According to ωB97X-D3(BJ), gaseous ScCl3(CO)⁺ (doublet, cation of: carbonyltrichloroscandium) has an E_ZPE of 0.294 eV, a smallest harmonic wavenumber of 25 cm-1 and a highest harmonic frequency of 2363 cm-1. At the r²SCAN level, a ruthenium substitutional on hafnium in monoclinic hafnium oxide (most stable configuration of each charge state) (remark: the supercell may bias an open shell's anisotropy; not checked against measurements) shows a minimum principal component of the elastic dipole tensor for q = 0 (positive = expansive) of -9.3 eV, an intermediate principal elastic dipole component, charge 0 (sign convention: positive = expansive) of -1.5 eV and a P_1 in the 0 charge state (elastic dipole principal values ordered P_1 ≥ P_2 ≥ P_3, positive for dilatation of the crystal) of 1.4 eV. At the vdW-DF2 level, RuCp2 adsorbed on bare Ir(111) (coverage 0.98 per nm², intact) (remark: the same calculation in r2SCAN+rVV10 missed its lab check; partly dissociated, with a bond stretched by over 18%; at best metastable, as a reacted form is lower in r2SCAN+rVV10) shows an adsorption energy E_ads (negative = exothermic) of 0.34 eV. According to RPBE//r²SCAN+rVV10, the reaction HfCl4 → HfCl3* + Cl* on H-terminated Ru(0001) with one H atom in every fcc hollow (1.01 nm² periodic slab model) (remark: not checked against measurements) has a reaction energy from the separated reactants to the adsorbed products, with the surface annealed of 1.51 eV. According to rev-vdW-DF2, the reaction SiClF(a) → SiCl(a) + F(a) on δ-Ni2Si(100), Ni termination, b < a < c axis convention (remark: not checked against measurements) has a reaction energy at infinite separation of the adsorbed species of 0.63 eV. At the r²SCAN+rVV10 level, the reaction O-H* + TiI4 → O-TiI3* + HI (first ligand exchange) on α-cristobalite SiO2(101) with 4.9 single silanols per nm² (1.63 nm² cell) (remark: this method missed its lab check on barriers) shows an activation energy from the adsorbed state of 0.72 eV, a transition-state energy relative to the separated reactants of 0.00 eV, an E_a,rev (from adsorbed products) of 0.75 eV and an overall kinetic barrier (largest E_later − E_earlier over all pairs of states, counting desorption) of 0.72 eV. According to rev-vdW-DF2//r²SCAN+rVV10, the reaction C6H6N* + H* → aniline at a full inhibitor layer of aniline (bound by aniline + OH* → C6H6N* + H2O; 3.6 per nm²) on model of the native oxide film on cobalt, wurtzite CoO(0001) with bridging OH at a surface density of 5.7 nm⁻² (1.40 nm² periodic slab model) (remark: r2SCAN+rVV10 missed its lab check on layers' densities and losses; a lower path may exist; this method nearly closes the oxide's gap) has an energy barrier to reaction of 0.74 eV. At the r²SCAN-D4/SMD//B3LYP-D4 level, the aqueous cleavage of the Ti-N bond of Ti(NH2)3-NHTi(NH2)3 (a cluster model of a nitrogen-rich nitride of Ti) by H3PO4 (3 extra explicit H2O, [etchant] = 1 M, incoming ligand coordinates to the metal first) (remark: this method missed its lab check; includes the metal's uptake of water; the metal may hold too few waters; forms with a further bridge, which can be much lower, were left out) shows a G(reactant complex) − G(separated reactants) at 25 °C of -378.0 kJ/mol, a G_rel of the intermediate after coordination of a new non-water ligand to the metal and before bond cleavage (25 °C, reference: separated reactants) of -446.8 kJ/mol and a ΔG of the product complex vs. separated reactants (25 °C) of -544.2 kJ/mol.